Computed values

- amorphous In-Ga-Zn oxide (In:Ga:Zn = 1:4:1), In atom (with a share of the trapped electrons; neighbours O at 2.21, 2.22, 2.24 and 2.29 Å; nearest metal Ga at 2.71 Å; 1.19 Å from the defect) at an O vacancy (charge 0; the missing O was bonded to 1 In and 2 Ga; nearest metals In at 1.2 Å, Ga at 1.6 Å, Ga at 3.2 Å, Ga at 3.3 Å and Ga at 3.4 Å): HSE06 on r²SCAN geometries (remark: such values missed their lab check, which had only other elements; a learned potential made the glass; includes a lasting rearrangement of the glass; the sign means little, as η is near 1) indium-115 quadrupolar coupling C_Q -316 MHz, EFG asymmetry parameter η 0.87
- CH3NCH2* → CH3NCH* + H* step on the (101) face of Al/Cu-terminated θ-CuAl2: rev-vdW-DF2 (remark: this method missed its lab check) activation barrier relative to the adsorbed reactant 1.08 eV, Ea,app (from the gas-phase reactant) -0.50 eV
- amorphous In-Ga-O with In:Ga = 2:1, O atom (bonded to 2 In and 2 Ga; 3.41 Å from the defect) at an O vacancy (charge 0; the missing O was bonded to 4 In; nearest metals In at 1.7 Å, In at 1.9 Å, In at 2.3 Å, In at 2.4 Å and Ga at 3.5 Å): r2SCAN (remark: such values missed their lab check; a learned potential made the glass; it may ionize in a larger cell; the sign means little, as η is near 1) C_Q(¹⁷O) 3.39 MHz, EFG asymmetry parameter η 0.96
- IrO2 (space group P42/mnm), Mo migration by the interstitial mechanism: RPBE on r²SCAN geometries (remark: not checked against measurements) diffusion barrier along [001] 0.35 eV, migration energy for three-dimensional diffusion 1.04 eV, transition-state solution energy of Mo, highest saddle, vs. elemental bulk Mo 2.85 eV
- amorphous In-Ga oxide (In:Ga = 3:1), In atom (bonded to 6 O; 3.06 Å from the defect) at interstitial H (charge +1; as a hydroxyl; nearest metals Ga at 2.5 Å, In at 2.6 Å, In at 2.9 Å, In at 3.0 Å and In at 3.1 Å): HSE06 on r²SCAN geometries (remark: such values missed their lab check, which had only other elements; a learned potential made the glass) indium-115 quadrupolar coupling C_Q 114 MHz
- wurtzite GaN (space group P63mc), Be on Ga's site next to Fe on Ga's site, charge 0, spin 3, about C1 symmetry, nucleus: N with 3 Ga at 1.94 Å, 3.83 Å from the atom with the most spin: PBEsol on HSE06 geometries (remark: a state with opposed spins is lower; not HSE06's ground state; not a gapped ground state in this method) a_iso(¹⁴N) 3.07 MHz, axial part b of the ¹⁴N hyperfine interaction (A∥ = a_iso + 2b) 4.33 MHz, ¹⁴N quadrupole coupling constant e²qQ/h 2.56 MHz, net spin within the atom's Voronoi cell 0.570 electrons
- Ca/Hf co-substituted wurtzite Al0.75Sc0.25N with cation-site fractions of 8.33% Ca and 8.33% Hf, fully relaxed, one Al28Sc12Hf4Ca4N48 SQS, lowest unconstrained polarization switching pathway found for 48 f.u.: HSE06 on r²SCAN+rVV10 geometries calculated band gap (at the transition state) 3.41 eV
- bare Ge(100) p(2×2) surface with tilted dimers, C atom (bonded to H and 2 C) of intact adsorbed hexafluoroacetylacetone (enol), areal coverage of 0.78 per square nanometer: HSE06 ΔSCF on r²SCAN+rVV10 geometries (remark: not checked against measurements) C 1s binding energy minus that of C attached to H and 2 C in gas-phase hexafluoroacetylacetone -2.46 eV
- Ga at the Σ11 (332)[1-10] symmetric tilt grain boundary in bcc Mo, one solute atom per 0.93 nm²: RPBE (remark: the same calculation in r2SCAN missed its lab check) ΔE_seg for the most stable segregation site, bulk Mo substitutional reference (negative = attractive) -0.43 eV
- amorphous Ga2O3 (a-Ga2O3), Ga atom (bonded to 6 O; to 5 O without the defect; 2.58 Å from the defect) at interstitial H (charge -1; as a hydroxyl; nearest metals Ga at 2.4 Å, Ga at 2.4 Å, Ga at 2.6 Å, Ga at 2.6 Å and Ga at 2.6 Å): r2SCAN (remark: such values missed their lab check; a learned potential made the glass; metals trap two of the electrons; includes a lasting rearrangement of the glass) ⁷¹Ga quadrupole coupling constant (C_Q) 10.8 MHz, EFG asymmetry parameter η 0.45
- diamond cubic Si (space group Fd-3m), Zn on Si's site next to interstitial Co, charge 0, spin 1/2, about Cs symmetry, nucleus: Si with 3 Si at 2.33 to 2.37 Å, 1 Zn at 2.44 Å and 1 Co at 2.64 Å, 2.64 Å from the atom with the most spin, mean of 2 alike: HSE06 (remark: the ground state is unsure; may be spin-contaminated; the isotropic part lacks core polarization) ²⁹Si principal hyperfine coupling constant (smallest in magnitude) -7.01 MHz, ²⁹Si principal hyperfine coupling constant (intermediate in magnitude) -20.7 MHz, ²⁹Si HF tensor principal value Aii (largest in magnitude) -22.8 MHz
- amorphous HfO2 capacitor with Ti3AlC(001) electrodes, Ti atom (bonded to 2 C at 2.08 to 2.09 Å, 1 O at 2.08 Å and 2 Al at 2.86 to 2.91 Å; bonded to the added O; 2.1 Å into the electrode from the electrode's other outer plane) at interstitial O (4.0 Å into the electrode from the electrode's outer plane) in a stack: r²SCAN ΔSCF (remark: atoms' shifts narrowly missed their lab check; one small model of the interface; the stack's own moments are left out) ΔEB(Ti 2p) relative to the same atom in the defect-free system 0.22 eV
- the reaction HCOOH* → COOH* + H* on Ir(211) precovered with 1.6 acac per nm², 1.82 nm² cell, acac: acetylacetonate: rev-vdW-DF2 (remark: this method missed its lab check on clean surfaces' barriers; the layer rearranges into a lower form than its reference; the layer has a lower arrangement that the search missed; counts from the reactant's rearranged layer; the top may be too high, as its layer is in a higher form than the reactant's; the search may have missed a lower arrangement of the layer) activation barrier relative to the adsorbed reactant 0.25 eV
- Si2N2O (space group Cmc21), P-B pair (P_Si–B_Si), charge 0, C1 symmetry, local vibrational mode: the 2nd highest of 2, mostly of atoms other than the defect's P and B, in a phonon gap: r2SCAN (remark: its lab check passed, but had no case like this) ν_harm 867 cm⁻¹
- amorphous SiO2 with 4.1 OH groups/nm², Ge atom (in Cl2Ge; bonded to 2 Cl, and to 2 O of the surface) of the adsorbed product of the step O-H* + O-GeCl3* → (O)2GeCl2* + HCl (earlier: GeCl4 binds at O-H and loses Cl as HCl), areal coverage of 0.69 per square nanometer: HSE06 ΔSCF on r²SCAN+rVV10 geometries (remark: not checked against measurements; one small patch, and a learned potential made the glass; the surface is metastable, as it has a lower form; a 3p hole stands in for the 3d one; the product may have lower forms) germanium 3d5/2 core-electron binding energy shift (ΔCEBE) from Ge bonded to 4 Cl in gaseous GeCl4 -0.83 eV
- HfC (space group Fm-3m), rhodium impurity atoms dissolved, chemical potentials bounded by the elemental phases or spontaneous vacancy formation, competing compounds not considered: PBEsol on r²SCAN geometries (remark: not checked against measurements) activation energy for interstitial diffusion at equilibrium under Hf-rich conditions, referenced to the most stable site 5.27 eV, activation energy for interstitial diffusion at equilibrium under C-rich conditions, referenced to the most stable site 6.49 eV